DFT results

At the r2SCAN meta-GGA level, Cr6 Ge6 Sr1 in Amm2, orthorhombic shows a Bader partial charge averaged over Sr sites of 1.27 e, a Bader partial charge averaged over Cr sites of 0.54 e and a Bader partial charge averaged over Ge sites of -0.75 e.